{"formula": "shorted metal-ferroelectric-metal structure of Pca2_1 Hf0.5Zr0.5O2(001) with W(110) as top and bottom electrodes", "case": "film of 8 cation layers, cation-ordered alloy, lattice-matched bcc W, sharp interfaces and one domain, cubic fluorite as the P = 0 reference, first metal plane of the top electrode made of Ta, P down, away from the top interface", "xc": "RPBE on r2SCAN+rVV10 geometries", "remark": "the same calculation in HSE06 missed its lab check", "electron barrier (interface that the polarization points away from) [eV]": 1.20, "electron barrier (interface that the polarization points toward) [eV]": 1.82, "hole barrier (interface that the polarization points away from) [eV]": 2.97, "hole barrier (interface that the polarization points toward) [eV]": 2.35}
{"formula": "a shorted capacitor of wurtzite AlN (0001) between Ti-ended TiN(111) electrodes", "case": "8 cation planes thick, rock-salt TiN strained to fit the film, abrupt single-domain model, with 2/3 N added for each outermost cation at its top interface, polarized toward the top interface", "xc": "PBEsol on r2SCAN+rVV10 geometries", "remark": "the same calculation in HSE06 missed its lab check", "electron barrier (interface that the polarization points away from) [eV]": 1.81, "electron barrier (interface that the polarization points toward) [eV]": 2.57, "hole barrier (interface that the polarization points away from) [eV]": 2.43, "hole barrier (interface that the polarization points toward) [eV]": 1.67}
{"formula": "shorted metal-ferroelectric-metal structure of Pca2_1 Hf0.5Zr0.5O2(111) with Ru(0001) as top and bottom electrodes", "case": "6 cation planes thick, ordered alloy, hcp Ru strained to fit the film, abrupt single-domain model, polarization counted from cubic fluorite, with Mg in place of all the outermost cations and 1 O removed for each outermost cation at its top interface, polarized away from the top interface", "xc": "TASK on r2SCAN+rVV10 geometries", "remark": "the same calculation in HSE06 missed its lab check", "electron barrier (interface that the polarization points away from) [eV]": 3.32, "electron barrier (interface that the polarization points toward) [eV]": 2.33, "hole barrier (interface that the polarization points away from) [eV]": 1.98, "hole barrier (interface that the polarization points toward) [eV]": 2.97}
{"formula": "a shorted capacitor of polar (Pca21) Hf0.5Zr0.5O2 (001) between Si-ended CoSi2(001) electrodes", "case": "8 cation planes thick, ordered alloy, fluorite-type CoSi2 strained to fit the film, abrupt single-domain model, polarization counted from cubic fluorite, with 1/2 O added and 1/2 H added for each outermost cation at its top interface, polarized toward the top interface", "xc": "r2SCAN+rVV10", "remark": "the same calculation in HSE06 missed its lab check; the electrode is strained by up to 5.1%; an electrode reconstructed; electrons in the film probably pin an interface's barrier", "electron barrier (interface that the polarization points away from) [eV]": 1.40, "electron barrier (interface that the polarization points toward) [eV]": 0.38, "hole barrier (interface that the polarization points away from) [eV]": 3.18, "hole barrier (interface that the polarization points toward) [eV]": 4.20}